[SevenNet-0 (machine-learned potential)] Ba2TiSnO6 (Fm-3m, No. 225): average volume per atom = 14 Å³ per atom
[GGA-PBEsol] CrWN2 (R-3m) (remark: not the ground state): average volume per atom = 9 Å³ per atom
[PBE+D3(BJ)] As4O3S3 (C2, No. 5): average volume per atom = 20 Å³ per atom
[DFT-LDA] cadmium selenate (F-43m, No. 216), at 1.5 GPa: average volume per atom = 26 Å³ per atom
[GGA-PBE] stannite-type CuZn2InSe4: average volume per atom = 24 Å³ per atom
[MACE-MPA-0 (machine-learned potential)] K2MgO2 (Immm, No. 71): average volume per atom = 19 Å³ per atom
[GGA-PBE] Cd3AsBi (Cmme, No. 67): average volume per atom = 30 Å³ per atom
[GFN1-xTB (tight binding)] SnSi3C2Ge2 (P3m1, No. 156): average volume per atom = 16 Å³ per atom
[GGA-PBE] ScHf2V (Pmm2): average volume per atom = 21 Å³ per atom
[PET-OMat-S (machine-learned potential)] ZrVTe8 (P422), +0.5% uniaxial strain along [110]: average volume per atom = 31 Å³ per atom
[PET-OMat-S (machine-learned potential)] Pb3HgSnS5 (I4mm): average volume per atom = 26 Å³ per atom
[PET-OMAD-S (machine-learned potential)] CsO3Br (R3m, No. 160): average volume per atom = 20 Å³ per atom
[SevenNet-l3i5 (machine-learned potential)] Mg2PtPd (Fm-3m), +1% uniaxial strain along [111]: average volume per atom = 16 Å³ per atom
[DFT-LDA] In2SSe2 (P-3m1, No. 164), -1% biaxial strain in the (0001) plane: average volume per atom = 24 Å³ per atom
[PET-OMat-S+D3(BJ) (machine-learned potential)] Al3PAs2 (P63mc, No. 186): average volume per atom = 22 Å³ per atom
[GGA-PBEsol] ordered Sn0.5Si0.5O2 (F-43m, No. 216), at 1.5 GPa: average volume per atom = 22 Å³ per atom